First-principles data

## Sb4As2S3 (P-3m1)
HSE06+D3 results
magnetization M: 0.00 μB/atom

## ZnNi4O5 (C2/m)
r2SCAN+U results
magnetization M: 0.00 μB/atom